First-principles data

According to DFT-r2SCAN, the (100) Ni3Cu surface (Imm2) (t_film = 6.1 Å) has a near-Fermi-level density of states (DOS, window half-width ≈ 0.2 eV) of 0.982 states/eV per atom, a spin polarisation near the Fermi level of -74.97 % and a maximum atom-resolved spin moment of 0.845 Bohr magnetons.